Computed values

With DFT-PBEsol, we obtain for an isolated Fe adatom at a close-packed step edge of Ir(100) an energy at the step's foot relative to the terrace of -0.274 eV.
With ωB97X-D3(BJ), we obtain for the transition state of the gas-phase protolysis Nb(NH2)F4 + NH3 → Nb(NH2)2F3 + HF (singlet path) a magnitude of the imaginary frequency of 39 cm-1 and a total Hirshfeld charge on the first reactant's atoms of -0.04 e.